Crystal & Space group & System & Theory & Remark & Result \\
\hline
Sn$_{4}$CuPtLa$_{2}$ & Amm2, #38 & (001) facet, outermost layer Sn, subsurface La & r2SCAN & - & γ$_{avg}$ 1.12 J/m^2; mean surface stress (f$_{xx}$ + f$_{yy}$)/2 (tension positive) 1.4 N/m \\
Sn$_{4}$Ti$_{6}$Gd & R$\bar{3}$m, #166 & (10$\bar{1}$1) facet, outermost layer half a layer of Gd, subsurface TiSn & r2SCAN & - & out-of-plane displacement of outer gadolinium atoms (positive away from the slab centre) -0.29 Å \\
Al$_{2}$C$_{3}$N$_{6}$ & R$\bar{3}$c, #167 & Al$_{N}$ defect & r2SCAN with HSE06 band edges & further charges may be stable & transition level (+3/+4) above E$_{v}$ 2.14 eV; transition level (+3/+4) below E$_{c}$ 2.03 eV; triple donor level (+2/+3) above E$_{v}$ 2.16 eV; triple donor level (+2/+3) below E$_{c}$ 2.01 eV; double donor level (+1/+2) above E$_{v}$ 2.92 eV; double donor level (+1/+2) below E$_{c}$ 1.26 eV \\
ordered Hf$_{0.5}$Zr$_{0.5}$O$_{2}$ & Pc, #7 & nearest-neighbor La$_{Hf}$–Sc$_{Hf}$ pair, alloy with ordered site occupancy & HSE06 & - & binding energy of the complex (E$_{F}$ = E$_{v}$ + E$_{g}$/2, > 0 is attractive) -0.09 eV; binding energy of the complex (n-type limit, E$_{F}$ = E$_{c}$, > 0 is attractive) -0.09 eV \\